DFT results

formula  space group  case  theory  nearest-neighbour Ba–N distance, charge state 0 [angstrom]  magnitude of the Ba displacement from its lattice site for defect charge 0 [angstrom]  nearest-neighbour Ba–N distance, charge state -1 [angstrom]  magnitude of the Ba displacement from its lattice site for defect charge -1 [angstrom]  nearest-neighbour Ba–N distance, charge state -2 [angstrom]  magnitude of the Ba displacement from its lattice site for defect charge -2 [angstrom]
α-Si3N4  P31c  Ba on Si's site, on the 6c site with 4 N neighbours at a mean 1.74 Å  r²SCAN  2.53  2.30  2.54  2.31  2.50  2.34